Calculated properties

- trigonal LiSi7S (P-3m1), carriers: electrons: derived from a calculation of masses (PBEsol's bands fitted to HSE06's, without spin-orbit coupling) limited electron density-of-states effective mass (HSE06) 1.08 m_e
- rhombohedral Ca2ThSb2I2 (R-3m), carriers: electrons: derived from a calculation of masses (PBEsol's bands fitted to HSE06's, without spin-orbit coupling) limited electron density-of-states effective mass (HSE06) 1.50 m_e
- cubic Ca3AsCl3 (Pm-3m): derived from a calculation of masses (PBEsol's bands fitted to HSE06's, without spin-orbit coupling) limited electron density-of-states effective mass (HSE06) 1.27 m_e
- Ca2ThP2Br2 (R-3m): derived from a calculation of masses (PBEsol's bands fitted to HSE06's, without spin-orbit coupling) limited electron density-of-states effective mass (HSE06) 1.34 m_e
- monoclinic ordered Zr0.5Ti0.5S3 (Pm), carriers: electrons: derived from a calculation of masses (PBEsol's bands fitted to HSE06's, without spin-orbit coupling) limited electron density-of-states effective mass (HSE06) 0.95 m_e
- TlI-type TlBr: derived from a calculation of masses (PBEsol's bands fitted to HSE06's, with spin-orbit coupling) limited electron density-of-states effective mass (HSE06) 0.52 m_e
- orthorhombic RaS (Cmcm): derived from a calculation of masses (PBEsol's bands fitted to HSE06's, without spin-orbit coupling) limited electron density-of-states effective mass (HSE06) 0.51 m_e